formula & space group & functional & result \\
\hline
tetragonal FeIr₄ & No. 87 & r2SCAN & total DOS at the Fermi energy calculated with SOC 0.75 per eV per atom; cohesive energy with SOC 6.11 eV per atom \\
TiTaNi3 & C2/m & r2SCAN & average Bader charge of Ti 1.43 e; average Bader charge of Ta 1.11 e; average Bader charge of Ni -0.85 e \\
orthorhombic ZrRhZn₂ & No. 59 & r2SCAN & EFG tensor eigenvalue Vzz for Zn -2.37 ×10²¹ V/m²; electric field gradient asymmetry η at the zinc nucleus 0.59; modulus of the zinc nuclear quadrupole coupling e²Qq/h 7.00 MHz; position of the highest-frequency peak in the zinc NQR spectrum 1.98 MHz \\
orthorhombic Sr₃Ni & No. 63 & r2SCAN+rVV10 & EFG tensor eigenvalue Vzz for Ni -2.32 ×10²¹ V/m²; electric field gradient asymmetry η at the nickel nucleus 0.40; modulus of the nickel nuclear quadrupole coupling e²Qq/h 9.07 MHz; position of the highest-frequency peak in the nickel NQR spectrum 4.66 MHz \\
monoclinic LiCuSnO₄ & No. 12 & r2SCAN & formation enthalpy -1.47 eV per atom \\
orthorhombic ScNbB₃ & No. 63 & r2SCAN & average Bader charge of Sc 1.58 e; average Bader charge of Nb 1.09 e; average Bader charge of B -0.89 e \\
Sc2AuGa & P4/mmm & r2SCAN & C_abs/V of a small sphere in water (400–700 nm) 19 μm²/μm³; C_abs/V of a small sphere in water (700–1350 nm) 5.4 μm²/μm³ \\
orthorhombic CaBi₂TaO₈ & No. 65 & r2SCAN & EFG tensor eigenvalue Vzz for Ca 4.17 ×10²¹ V/m²; electric field gradient asymmetry η at the calcium nucleus 0.36; modulus of the calcium nuclear quadrupole coupling e²Qq/h 4.12 MHz; position of the highest-frequency peak in the calcium NQR spectrum 0.870 MHz; EFG tensor eigenvalue Vzz for Bi 17.1 ×10²¹ V/m²; electric field gradient asymmetry η at the bismuth nucleus 0.49 \\